Calculated properties

Ti2SiAsTe2 in No. 115 | r2SCAN+rVV10 | density of states within about 0.2 eV of the Fermi level: 0.327 states/eV per atom
Ga2PdAu2La in No. 164 | GGA-PBEsol | density: 11.08 g/cm³ | mean distance to the nearest neighbour: 2.711 Å | lattice constant a: 4.399 Å | lattice constant c: 6.961 Å | mean distance from the Pd site to its 12 nearest neighbours: 2.888 Å